Simulation summary

Q: What does PBEsol give for Cr₂CoIrC [C2/m]?
A: The volume per atom is 10.4 A^3/atom.

Q: What does HSE06 give for Ag at the Hg position (Ag_Hg) (site 2 of 4) in BeHg₂Te₃ [P3m1] (6.25% Ag doping)?
A: The calculated max. energy gap near E_F is 0.478 eV and the calculated E_gap (HOMO-LUMO) is 0.000 eV.

Task: estimate the r2SCAN result for a neutral Ge vacancy (site 2 of 5) in Ba7Al4Ge9 [Fmm2] (40-atom cell).
Answer: average DOS within approximately ±0.4 eV of the Fermi level 0.344 states/eV per atom

Task: estimate the HSE12s result for the K₂LiInAs₂(110) surface [Cmce] (4.9 Å thin film).
Answer: electron affinity 2.36 eV

Q: What does r2SCAN give for Sb at the Cd position (Sb_Cd) in CdZnO₂ [Cmmm] (sublattice concentration 1/8)?
A: The calculated max. energy gap near E_F is 1.206 eV and the calculated E_gap (HOMO-LUMO) is 0.000 eV.

Q: What does PBEsol give for Bi at the Pb position (Bi_Pb) (site 4 of 4) in MgPb₄S₂Se₃ [Cm] (sublattice concentration 1/12)?
A: The ΔE_sub is 0.86 eV.

Task: estimate the HSE06 result for a neutral Au-on-Sc antisite in ScPtAu [I4mm] (27-atom cell, from the pure elements) (remark: doubtful: it includes the strain energy of another functional's geometry).
Answer: energy of formation 3.03 eV

Task: estimate the PBEsol result for Nb3MoRu [Cmcm].
Answer: average DOS within approximately ±0.2 eV of the Fermi level 0.458 states/eV per atom, G_Hill 98.71 GPa, Young's modulus E in the Hill approximation 259.6 GPa, ν_H 0.315, isotropic aggregate V_P 6.124 km s⁻¹ and aggregate shear-wave velocity V_S 3.181 km s⁻¹

Task: estimate the r2SCAN result for PrAsTe [Pnma].
Answer: net spin moment 0.67 μB/atom

Q: What does PET-OMAD-S (machine-learned potential) give for Sr₃Y₂Pt₄ [C2/m]?
A: The G_Hill is 21.87 GPa, the Young's modulus E in the Hill approximation is 57.68 GPa, the maximum zone-centre phonon frequency ω_max of the modelled cell is 177.6 cm-1, the ν_H is 0.319, the isotropic aggregate V_P is 3.104 km s⁻¹ and the aggregate shear-wave velocity V_S is 1.601 km s⁻¹.

Q: What does PET-OMAD-S (machine-learned potential) give for Zr₆AlN [R3̄]?
A: The lowest optical phonon frequency at Γ (imaginary shown as negative) is 71.15 cm-1.

Task: estimate the r2SCAN result for the (110) surface of Ni3Sn2Sb [Cmcm] (5.9 Å film).
Answer: electron work function 4.48 eV

Task: estimate the SevenNet-l3i5 (machine-learned potential) result for Ag5F3Br2 [C2/m] (remark: doubtful: it relaxed to a cell whose proportions differ from the given one's by over 8%; without LO-TO splitting).
Answer: maximum zone-center phonon frequency (no LO-TO splitting) 230 cm-1

Q: What does BLYP+SOC give for the CeGa₂(112̄0) surface [P6/mmm] (4.2 Å thin film)?
A: The net spin moment is 0.51 μB/atom.

When AgGaSe2 (I-42d) is measured, the band gap is 1.8 eV.
Q: What does N12 give for silver gallium selenide [P4̄m2]?
A: The calculated band gap is 0.00 eV.

Q: What does PBEsol give for a neutral Mg vacancy (Vac_Mg) in MgVCo₂ [P4/mmm] (pure-element reservoirs, 32-atom supercell)?
A: The energy of formation is 2.18 eV.

Task: estimate the HSE06 result for the Ni₆In₂SnSb(112̄0) surface [P6̄m2] (4.1 Å thin film) (remark: doubtful: it includes the strain energy of another functional's geometry).
Answer: surface energy σ 1.19 J/m²

Task: estimate the PBEsol result for a neutral Te vacancy (V_Te) in BaSrTe₂ [R3̄m] (pure-element reservoirs, 28-atom supercell) (remark: doubtful).
Answer: energy of formation 3.87 eV

Q: What does TM give for the Cd₄ZnS₄Te(100) surface [Imm2] (8.3 Å thin film)?
A: The calculated lowest direct bandgap is 1.107 eV.

Task: estimate the PBEsol result for Nb substituting for Ta in TaRhSi [Pnma] (1 in 8) (remark: doubtful: the average over energy may be far from the value at the Fermi level itself, and can even change the other way).
Answer: average DOS within approximately ±0.4 eV of the Fermi level 0.352 states/eV per atom

Q: What does PET-OMat-S (machine-learned potential) give for the Au₃Ge₂(010) surface [P1̄] (10.5 Å thin film)?
A: The surface energy σ is 0.39 J/m².

Q: What does HSE06 give for B at the Si position (B_Si) in CaZnSi₂O₆ clinopyroxene (sublattice concentration 1/8)?
A: The calculated max. energy gap near E_F is 3.728 eV, the calculated E_gap (HOMO-LUMO) is 2.410 eV, the total magnetic moment per cell is 1 Bohr magnetons and the maximum local spin moment is 0.639 Bohr magnetons.

Task: estimate the r2SCAN result for the (110) surface of V5CoPt4 [P4/mmm] (7.5 Å film).
Answer: average DOS within approximately ±0.2 eV of the Fermi level 1.172 states/eV per atom

Q: What does MS1 give for Ru9Ir7 [P3m1]?
A: The average DOS within approximately ±0.4 eV of the Fermi level is 0.883 states/eV per atom.